First-principles data

compound & symmetry & case & functional & remark & result \\
\hline
HfWGaC & P-3m1 & - & optB88-vdW & - & calculated VBM–CBM gap 0.00 eV \\
monoclinic TiB₃N₄ & Pm & - & GFN1-xTB (tight binding) & without LO-TO splitting & top zone-centre optical mode 1114 1/cm \\
tetragonal AlGaN₂ & P4/mmm & +1% isotropic strain within the (100) plane & GLLB-SC & - & calculated VBM–CBM gap 2.35 eV \\
tetragonal Ni₂PdTaGe₂ & P4mm & - & SevenNet-0 (machine-learned potential) & - & Voigt–Reuss–Hill shear modulus 14.32 GPa; Young's modulus (Voigt–Reuss–Hill average) 41.89 GPa; C11 196.3 GPa; C12 172.6 GPa; C13 173.0 GPa; C33 248.0 GPa \\
cubic VRbN₂ & Fd3̄m & - & HSE06 & - & volume per atom 17.3 Å^3/atom \\
trigonal MoW₃Se₂Te₆ & P3m1 & +2.4% axial strain in the [11̄00] direction & rVV10 & - & volume per atom 25.6 Å^3/atom \\
MnAl5 & P-62m & +1.5% biaxial strain in the (0001) plane, other dimensions held & vdW-DF3-opt1 & - & lowest Γ-point phonon frequency excluding acoustic modes (imaginary reported as negative) 155.8 1/cm \\
wolframite-type MgMoO4 & P2/c & -3.6% biaxial strain in the (001) plane, other dimensions held & r2SCAN & - & average nearest-neighbor distance ⟨dNN⟩ 1.835 angstrom; shortest O–neighbor distance in the first coordination shell 1.764 angstrom; longest O–X distance (X = first-shell neighbor) 2.128 angstrom \\
cubic NbSi & P2₁3 & - & HSE06 & doubtful: it includes the strain energy of another functional's geometry & formation enthalpy -0.56 eV/atom \\
trigonal MoVN & P31m & - & r2SCAN & - & calculated density 7.890 g/cc; average nearest-neighbor distance ⟨dNN⟩ 2.008 angstrom; unit-cell edge length a 5.022 angstrom; c lattice constant 4.651 angstrom; average nearest-neighbor distance at the 3-coordinate V site 1.984 angstrom \\
VF5 & Cc & - & LDA & - & calculated VBM–CBM gap 3.36 eV \\
tetragonal CuYOTe & P4/nmm & at a pressure of 5 GPa & HSE06 & - & calculated VBM–CBM gap 2.19 eV \\
TiV2Mo & Fm-3m & - & LDA & - & volume per atom 13.8 Å^3/atom \\
orthorhombic Sr₂OI₂ & Ibam & -1% isotropic strain within the (100) plane & HSEsol+SOC & - & calculated direct band gap 4.064 eV \\
monoclinic Ta₂HfSc₃P₆ & C2/m & - & PBEsol & - & calculated VBM–CBM gap 0.00 eV \\
ZrSSe & P21/m & - & r²SCAN+D3(BJ) & - & formation enthalpy -1.72 eV/atom \\